Computed values

- MgZnO<sub>2</sub> in #156, Ga-for-Zn substitution (GaZn), biaxial ε<sub>∥</sub> = +3% on (0001), doping level 1/9: DFT-PBEsol a-axis length 3.365 Å, c lattice constant 4.953 Å, mean dopant-site bond length (CN = 4) 1.904 Å, ΔV<sub>atom</sub>/V<sub>atom</sub> 1.035 %
- D019 Ni<sub>3</sub>Sn: SevenNet-0 (machine-learned potential) enthalpy of formation -0.20 eV atom⁻¹; vs experimental value: formation enthalpy = -24.6 kcal/mol (MgCd3 type, 298 K)
- Ga<sub>2</sub>AlSb<sub>3</sub>(100) surface in #44, 4.4 Å slab: HSE06@PBE E<sub>vac</sub> − E<sub>VBM</sub> 5.25 eV
- W3S4Se2 in Cm, neutral W-on-Se antisite (site 2 of 2), 27-atom cell: rev-vdW-DF2 net μ<sub>spin</sub> per cell 1.999 μ_B, max. atomic spin moment m<sub>s</sub> 1.314 μ_B
- HfSn3O8 in Cmmm: DFT-PBE enthalpy of formation -2.10 eV atom⁻¹
- Fe3CoNi8 in Pmmm: DFT-PBEsol a-axis length 3.472 Å, lattice constant b 3.512 Å, c lattice constant 10.40 Å
- In3Se2S in Cm, sheet, 2 layers: PBE+D3(BJ) E<sub>vac</sub> − E<sub>VBM</sub> 5.77 eV
- Fe4CoPtNi2 in P4/mmm: DFT-PBEsol a-axis length 3.597 Å, c lattice constant 7.078 Å